Crystal  Space group  Functional  Result
ReBaAsO₇  #4  r2SCAN  volume 15.8 Å³/atom
PdLa  #63  r2SCAN  net moment 0.00 μB/atom